Calculated properties

| crystal | case | theory | remark | result |
|---|---|---|---|---|
| TaH2 on the Si-terminated (10-12) surface of TaSi2 | - | rev-vdW-DF2 | the surface itself rearranges | smallest bond length between Ta of the adsorbate and Si of the surface 2.50 Å; nearest-neighbor distance from adsorbate Ta to surface Ta 2.73 Å; smallest bond length between H of the adsorbate and Ta of the surface 1.91 Å; longest tantalum-hydrogen bond length in the adsorbate 1.96 Å |
| Ta(NtBu)(NEt2)3 adsorbed on bare C54-TiSi2(001) | intact molecule, surface coverage 0.64 nm^-2 | r2SCAN+rVV10 | partly dissociated, with a bond stretched by over 18%; the thin slab distorts; the surface is metastable, as it has a lower form; at best metastable, as a reacted form is lower in r2SCAN+rVV10; a bond of the surface opens | shortest Ta_ads–Si_surf bond distance 2.78 Å; shortest C_ads–Ti_surf bond distance 2.69 Å; shortest H_ads–Ti_surf bond distance 2.15 Å; shortest N_ads–Ti_surf bond distance 2.09 Å; largest adsorption-induced change in Ta-N bond length 0.403 Å; largest adsorption-induced change in C-N bond length 0.028 Å |